rev-vdW-DF2 gives cyclo[C(O)CCHCHCHCH]* → cyclo[C(O)CCCHCHCH]* + H* on Ir(100) a r(C···H) of the scissile bond in the transition structure of 1.48 Å, a magnitude of the imaginary vibrational wavenumber at the saddle point, slab kept rigid of 761 cm^-1, a net QTAIM charge on the adsorbate in the transition state of -0.67 e and a ZPE correction to E_a,fwd of -0.16 eV.